Calculated properties

- TiSnO4 in #109, Al at the Sn position: r²SCAN with HSE06 band edges transition level above valence band (0/-1) 0.67 eV, transition level below conduction band (0/-1) 2.77 eV
- Sr2In2O5 in #12, H interstitial defect: HSE06 transition level above valence band (+1/0) 3.01 eV, transition level below conduction band (+1/0) 0.02 eV
- keutschite (AgCu2AsS4), As antisite on the Cu site: r²SCAN with HSE06 band edges (remark: further charges may be stable) transition level above valence band (0/-2) 0.89 eV, transition level below conduction band (0/-2) 0.31 eV
- GeP2 in Pbam, Si on P's site, site 4h at 0.11 0.61 0.5: r²SCAN+rVV10 with HSE06 band edges transition level above valence band (0/-1) 0.79 eV, transition level below conduction band (0/-1) 0.85 eV
- Ni2Sc2O7 in #227, Sc antisite on the Ni site: HSE06 (remark: further charges may be stable) transition level above valence band (0/-1) 0.52 eV, transition level below conduction band (0/-1) 1.49 eV
- CuZn3InS5 in #1, N at the S position, position 1a, x/a = 0.37, y/b = 0.41, z/c = 0.8: DD-RSH-CAM (remark: further charges may be stable) transition level above valence band (0/-1) 1.46 eV, transition level below conduction band (0/-1) 1.43 eV
- Zn2Si2AsP3 in C2, Zn vacancy: r²SCAN with HSE06 band edges (remark: further charges may be stable) transition level above valence band (+2/-1) 0.26 eV, transition level below conduction band (+2/-1) 1.64 eV, transition level above valence band (-1/-2) 0.49 eV, transition level below conduction band (-1/-2) 1.41 eV
- corundum-type Mg4Ta2O9, Ta antisite on the Mg site, Wyckoff 4d, x = 1/3, y = 2/3, z = 0.31: HSE06 transition level above valence band (0/-1) 5.12 eV, transition level below conduction band (0/-1) 0.92 eV, transition level above valence band (-1/-2) 5.81 eV, transition level below conduction band (-1/-2) 0.23 eV
- HZO in #7, defect pair of Sr at the Hf position and Sc at the Hf position, chemically ordered alloy: PBE0 (remark: the host may rearrange around Sc_Hf–Sr_Hf(+1)) transition level above valence band (+1/0) 1.04 eV
- Mg2Si2As3P in #5, Si vacancy: r²SCAN with HSE06 band edges (remark: further charges may be stable) transition level above valence band (-2/-3) 1.80 eV, transition level below conduction band (-2/-3) 0.04 eV
- cadmium telluride, defect pair of a Cd vacancy and In at the Cd position: HSE06 transition level above valence band (+1/-1) 0.33 eV, transition level below conduction band (+1/-1) 1.19 eV
- CaMg(AsO4)F in C2/c, Cl on O's site, site 8f at 0.18 0.44 0.92: DD-RSH-CAM transition level above valence band (+1/-1) 5.93 eV, transition level below conduction band (+1/-1) 2.91 eV